Calculated properties

We ran r²SCAN on TlHgCsCl6 in No. 149 and found that its formation energy is -1.2 eV per atom.

When Ag2P2O7 in No. 12 is calculated with r²SCAN, the formation energy is -1.6 eV per atom.

We ran mBEEF on Sn2MgPb2Te5 in No. 166 (remark: doubtful: it includes the strain energy of another functional's geometry) and found that its formation energy is -0.4 eV per atom.

When Zn2Ga3AlIn2 in Immm is calculated with SevenNet-l3i5 (machine-learned potential), the formation energy is 0.1 eV per atom.